Sr2EuTaO6 [R-3] by r²SCAN → formation energy -3.25 eV per atom
TiRhP [Pnma] by r²SCAN → formation energy -1.25 eV per atom
Nb2Rh2GaBi [I-42d] by r²SCAN → formation energy -0.43 eV per atom
LuPt2Si2 [P4/nmm] by r²SCAN → formation energy -1.08 eV per atom
Mg3RuPd2Sn3 [P-62m] by r²SCAN → formation energy -0.43 eV per atom
Ba5IrAu2 [C2/c] by r²SCAN → formation energy -0.48 eV per atom
Sr2RhIrAl4 [Amm2] by r²SCAN → formation energy -0.70 eV per atom
Ba4NiI3 [P2/c] by r²SCAN+rVV10 → formation energy -1.16 eV per atom